Calculated properties

compound	symmetry	system	expt.	theory	result
SnInTa4C2	Amm2, orthorhombic	-	-	PBEsol	volume 15 Å³ per atom
CuNaRbAs	P21/m, monoclinic	neutral Cu on the As site, 32-atom supercell, referenced to the pure elements	-	PBEsol	formation energy 3.4 eV
Zr3Hf2YN6	C2/m, monoclinic	-	-	r²SCAN+D3(BJ)	calculated band gap 0.0 eV
NbIrCo2	P4/mmm	neutral Co vacancy, 32-atom cell	-	r²SCAN	mean outward shift of the defect site's first shell of neighbours -0.006 Å; largest shift of a host atom 0.076 Å
AlCu4Ag2(11-20) surface	R3m, rhombohedral	6.8 Å slab	-	rVV10	work function 4.5 eV
α-B	R-3m, rhombohedral	substitutional Be impurity (6-fold site), 8.33% Be doping	undoped B (phase not stated): band gap = 1.6 eV	MS0	calculated widest gap near the Fermi level 0.692 eV; calculated gap between filled and empty levels 0.000 eV
CuAgW	-	slab model of the (100) surface, roughly 11 Å in thickness, outermost Ag sites occupied by Ni	-	AM05	work function 4.2 eV
AuAlS2	P2/c	(110) surface, 6.3 Å film	-	HSE06	mean distance to the nearest neighbour 2.257 Å; distance between the film's outermost nuclei 9.382 Å; shortest distance between two atoms 2.185 Å